Simulation summary

[rev-vdW-DF2//r²SCAN+rVV10] Ge(111) terminated with one Cl per outermost Ge atom, removal of one surface atom as GeCl(g), 1.25 nm² supercell (remark: not checked against measurements; an upper bound): removal energy (at the easiest site found, with any ligands taken from the surface) = 3.57 eV